1. GaNbO4 in I41md: SevenNet-l3i5 (machine-learned potential) shear modulus (VRH average) 77.86 GPa, Young's modulus (Voigt–Reuss–Hill average) 205.9 GPa, elastic tensor component C11 349.0 GPa, elastic tensor component C12 54.12 GPa, elastic tensor component C13 150.1 GPa, elastic tensor component C33 347.3 GPa
2. Cd2Hg2ZnTe5 in I-4m2, As substitutional on Te (AsTe) (next to 4 Hg), 10% As: HSE06 calculated largest gap near EF 0.645 eV, calculated electronic gap between occupied and empty levels 0.000 eV
3. TaNbCN in P3m1, Cl substitutional on N (ClN) (site 3 of 3), 1 in 12: r²SCAN lattice constant a 3.037 Å, lattice parameter c 16.68 Å, average distance from the dopant site to its 6 nearest neighbors 2.405 Å, change in cell volume per atom 2.091 %
4. BaMg2AsBi in Cm: PBEsol cell volume per atom 29.8 Å³ per atom
5. Nb6FeRh in Pm-3, Pt substitutional on Rh (PtRh), 1 in 4: PBEsol (remark: doubtful: the average over energy may be far from the value at the Fermi level itself, and can even change the other way) DOS near EF (about ±0.4 eV) 0.879 states/eV per atom
6. W4Cr5 in I4/mmm: r²SCAN DOS near EF (about ±0.2 eV) 0.517 states/eV per atom
7. YAgSe2 in P-42_1m, (100) facet, 6.6 Å film: r2SCAN+rVV10 electron affinity 3.96 eV
8. ScHfMo4 in F-43m: rev-vdW-DF2 DOS near EF (about ±0.4 eV) 0.834 states/eV per atom
9. AuAgS4 in P2/c, Se substitutional on S (SeS) (site 1 of 2), 1 in 16: LDA (remark: doubtful: it includes the strain energy of another functional's geometry) substitution energy E_sub 0.34 eV
10. Ca3Cu2Ga9 in Immm: r2SCAN+SOC DOS near EF (about ±0.4 eV) 0.240 states/eV per atom
11. tetragonal U3Si, (101) facet, 7.3 Å film: MS-B86bl vacuum work function 3.25 eV
12. SrLaAuSTe2 in Cmcm, (010) surface, 14.4 Å film: r²SCAN electron affinity 2.79 eV
13. Sc4SiAsS2 in P2/m: r2SCAN+SOC DOS near EF (about ±0.4 eV) 0.269 states/eV per atom
14. MnFe3Co in Imm2, (010) facet, 3.5 Å film: r²SCAN (remark: doubtful: the result may owe much to the strain of another method's geometry) magnetization M 2.90 μ_B/atom
15. Hf2InN in R3m, (11-20) facet, 8.0 Å film: HSE06 vacuum work function 3.43 eV
16. CoPt2 in I4/mmm, (110) facet, 3.8 Å film: LDA+SOC magnetization M 0.86 μ_B/atom